crystal & space group & case & method & remark & hole mass (harmonic mean over directions) [m_e] \\
\hline
InTe & R3m & sheet, 1 layer & PBE+D3(BJ) & - & 3.339 \\
LuIn$_{3}$Al$_{4}$O$_{12}$ & R3, No. 146 & - & r2SCAN & doubtful & 2.399 \\